Computed values

We ran r²SCAN+rVV10 on a shorted FeCAP made of (001)-oriented Pca21 ZrO<sub>2</sub> and (100)-oriented, oxygen-terminated RuO<sub>2</sub> electrodes (8 cation planes thick, rutile RuO2 strained to fit the film, abrupt single-domain model, polarization counted from cubic fluorite, polarized from bottom to top, with one O moved from the film's outermost layer into the electrode at the bottom interface, one per 80 Å², neutral cell, planes counted from the interface that the polarization points away from) (remark: not checked against measurements; an electrode reconstructed; the film's middle turned into the tetragonal phase) and found that its defect-induced band shift in cation layer 1 with respect to the Fermi level is 0.01 eV, its defect-induced band shift in cation layer 2 with respect to the Fermi level is 0.07 eV, its defect-induced band shift in cation layer 3 with respect to the Fermi level is 0.12 eV, its defect-induced band shift in cation layer 4 with respect to the Fermi level is -0.07 eV, its defect-induced band shift in cation layer 5 with respect to the Fermi level is -0.24 eV and its defect-induced band shift in cation layer 6 with respect to the Fermi level is -0.41 eV.